First-principles data

SrLaMnTaO6 in #7 / r2SCAN+U and HSE06 / elastic modulus c44: 83.0 GPa / elastic modulus c55: 74.8 GPa / elastic modulus c66: 55.7 GPa / elastic modulus c15: 1.8 GPa / elastic modulus c25: -4.2 GPa / elastic modulus c35: 4.6 GPa
PbSe (lead selenide) in #186 / HSE06 + spin-orbit coupling / S_undoped(300 K): 60 μV K⁻¹ / S_undoped(600 K): -18 μV K⁻¹ / S_undoped(900 K): -37 μV K⁻¹